Calculated properties

With r²SCAN+rVV10//rev-vdW-DF2, we obtain for the loss of CO from adsorbed Rh(acac)(CO)2, giving Rh(acac)(CO)* and CO*, on Rh(100) (acac: acetylacetonate) (remark: the same calculation in rev-vdW-DF2 missed its lab check) a reaction barrier measured from the adsorbed reactant of 0.20 eV and a transition-state energy referenced to the vapor-phase reactant of -4.67 eV.

Calculations on CH3C(O)CHC(CH2)O* → CH3CCHC(CH2)O* + O* on the Al-terminated Ni2Al3(10-11) surface with rev-vdW-DF2 (remark: this method missed its lab check) yield a reaction barrier measured from the adsorbed reactant of 0.50 eV.

Calculations on the reaction SiClN(CH3)2* → N(CH3)2* + SiCl* on Si-terminated HfSi(210) (axes b < c < a) with r²SCAN+rVV10//rev-vdW-DF2 (remark: the same calculation in rev-vdW-DF2 missed its lab check) yield a reaction barrier measured from the adsorbed reactant of 1.13 eV.

With rev-vdW-DF2, we obtain for CH3CHCHC(CH3)O* → CH3CCHC(CH3)O* + H* on Co/Si-terminated CoSi2(110) (remark: this method missed its lab check) a reaction barrier measured from the adsorbed reactant of 0.92 eV and a transition-state energy referenced to the vapor-phase reactant of -1.24 eV.

Calculations on the reaction MoCp(CO)2(NO)* → Mo(cyclo[CCHCHCHCH])(CO)2(NO)* + H* on Mo(321) precovered with 10.8 NH per nm² (A = 1.67 nm²) with optB88-vdW//rev-vdW-DF2 (remark: the same calculation in rev-vdW-DF2 missed its lab check on clean surfaces' barriers; the surface itself rearranges; an adsorbed state may be short-lived; it may split as it lands; the barrier may be far too high, as the path may not begin at the reactant's lowest pose) yield a reaction barrier measured from the adsorbed reactant of 1.45 eV.

With optB88-vdW//rev-vdW-DF2, we obtain for the CH3O* → CH3* + O* step on the (101) face of Al/Cu-terminated θ-CuAl2 (remark: the same calculation in rev-vdW-DF2 missed its lab check) a reaction barrier measured from the adsorbed reactant of 1.38 eV.

Calculations on the reaction Ir(CH2CHCHCH)(Cp)* → Ir(Cp)* + CH2CHCHCH* on Ir(100) with r²SCAN+rVV10//rev-vdW-DF2 (remark: the same calculation in rev-vdW-DF2 missed its lab check) yield a reaction barrier measured from the adsorbed reactant of 0.38 eV.

Calculations on Si2H6* → 2 SiH3* on mixed Ni/Si-terminated NiSi(111) with 2.6 PF3/nm² preadsorbed (A = 1.16 nm²) with RPBE//rev-vdW-DF2 (remark: the surface itself rearranges; the layer rearranges into a higher form than its reference, and a lower one may exist; the reactant is unbound in this method, so this means little) yield a reaction barrier measured from the adsorbed reactant of 1.17 eV.

With optB88-vdW//rev-vdW-DF2, we obtain for the elementary step H2* → 2 H* on the Si-terminated (112) surface of tetragonal WSi2 bearing 9.6 preadsorbed Cl per nm² (A = 1.24 nm²) (remark: the same calculation in rev-vdW-DF2 missed its lab check on clean surfaces' barriers; a stray imaginary mode, so a lower structure may lie near; the surface itself rearranges; the layer rearranges into a lower form than its reference; the barrier may be far too high, as the path may not begin at the reactant's lowest pose; the saddle has no imaginary mode on a rigid slab; counts from the reactant's rearranged layer; the search may have missed a lower arrangement of the layer; may include a further rebuilding of the surface; DFT didn't follow the whole path) a reaction barrier measured from the adsorbed reactant of 0.70 eV.

With r²SCAN+rVV10//rev-vdW-DF2, we obtain for RuH2(PF3)4* → RuH(PF3)4* + H* on Al/Ru-terminated RuAl(110) (remark: the same calculation in rev-vdW-DF2 missed its lab check; a pose with a barely broken bond is lower; an earlier saddle may be higher; the slab's lower magnetic state isn't used; further bonds break past the saddle; the top lies below the separated reactants or products) a reaction barrier measured from the adsorbed reactant of -0.08 eV.

Calculations on Si3H8* dissociation to SiH3SiH2SiH2* + H* over Br-precovered (8.8 nm⁻²), Si-terminated C54-TiSi2(111) (A = 1.36 nm²) with RPBE//rev-vdW-DF2 (remark: the surface itself rearranges; the layer rearranges into a lower form than its reference; it may split as it lands; the layer has a lower arrangement that the search missed; counts from the reactant's rearranged layer; the top may be too high, as its layer is in a higher form than the reactant's; the search may have missed a lower arrangement of the layer; may include a further rebuilding of the surface; the layer is metastable; the reactant is unbound in this method, so this means little) yield a reaction barrier measured from the adsorbed reactant of 3.20 eV.

Calculations on the reaction Mo(Cp)* → Mo(cyclo[CCHCHCHCH])* + H* on Mo/Si-terminated tetragonal MoSi2(110) with RPBE//rev-vdW-DF2 yield a reaction barrier measured from the adsorbed reactant of 1.07 eV.